Task: estimate the r2SCAN+rVV10 result for NaNbO6SnSr (P21, no. 4).
Answer: bulk modulus K 153 GPa

Task: estimate the r2SCAN+rVV10 result for 1T-NbSe2.
Answer: bulk modulus K 44 GPa
When NbSe2 (P63/mmc) is measured, the bulk modulus is 41 GPa.

Task: estimate the r2SCAN+rVV10 result for CsAsF6 (R-3).
Answer: bulk modulus K 20 GPa

Q: What does r2SCAN give for KCo2Si2 (I4/mmm)?
A: The bulk modulus K is 42 GPa.

Task: estimate the r2SCAN+rVV10 result for ordered Mg0.2Hg0.8Se (I-4m2, no. 119).
Answer: bulk modulus K 50 GPa

Q: What does r2SCAN give for Ba2Si5N8 (Pmn21)?
A: The bulk modulus K is 174 GPa.

Task: estimate the r2SCAN result for AgInAl4Se8 (F-43m).
Answer: bulk modulus K 70 GPa

Q: What does r2SCAN give for ordered In1.5Ga0.5O3 (R-3, no. 148)?
A: The bulk modulus K is 178 GPa.

Q: What does r2SCAN give for Pa2Sb3Sn (P-4m2, no. 115)?
A: The bulk modulus K is 87 GPa.

Task: estimate the PBEsol result for L21 Ni2SnTi.
Answer: bulk modulus K 175 GPa

Q: What does r2SCAN give for VMoSi4 (P2)?
A: The bulk modulus K is 205 GPa.

Task: estimate the r2SCAN result for LuTa3O9 (P21/m).
Answer: bulk modulus K 154 GPa

Q: What does r2SCAN give for InLa3Te6 (Cmc21, no. 36)?
A: The bulk modulus K is 37 GPa.

Task: estimate the r2SCAN+rVV10 result for N6S5 (C2/c, no. 15).
Answer: bulk modulus K 16 GPa

Task: estimate the r2SCAN result for AsNi2 (P-62m, no. 189).
Answer: bulk modulus K 176 GPa

Q: What does r2SCAN+U give for O4WZr (I41/amd, no. 141)?
A: The bulk modulus K is 279 GPa.

Q: What does r2SCAN give for Pt3V2 (I4/mmm, no. 139)?
A: The bulk modulus K is 227 GPa.

Task: estimate the r2SCAN result for AlCuEr2 (P4/mmm, no. 123).
Answer: bulk modulus K 75 GPa

Task: estimate the r2SCAN result for Ge4Nb5 (Pnma, no. 62).
Answer: bulk modulus K 178 GPa

Task: estimate the r2SCAN+rVV10 result for Ca2Ge3Zn5 (Ibam, no. 72).
Answer: bulk modulus K 72 GPa

Task: estimate the r2SCAN result for AlRe (P4/nmm, no. 129).
Answer: bulk modulus K 238 GPa

Q: What does r2SCAN give for Pt9SbZn2 (P4/mmm, no. 123)?
A: The bulk modulus K is 227 GPa.

Q: What does r2SCAN give for BFeTa (P-62m, no. 189)?
A: The bulk modulus K is 264 GPa.

Task: estimate the r2SCAN result for YCu6O8I (Fm-3m).
Answer: bulk modulus K 155 GPa